Computed values

Q: What does PBEsol give for the band of the Hf-O stretch of O bonded to C and Hf (mixed with the rock of CH3 bonded to C; skeletal bend at CH bonded to two C and O; 2 modes per cell) at the reacting site after the step O-H* + Hf(OiPr)4 → O-Hf(OiPr)3* + iPrOH on α-cristobalite SiO$_{2}$(101) with a single-silanol density of 4.9 nm⁻² (lateral cell size 1.6 nm²) (remark: such values missed their lab check in r2SCAN+rVV10; another conformer than in r2SCAN+rVV10; the product may have lower forms)?
A: The harmonic wavenumber (intensity-weighted mean) is 549 cm-1.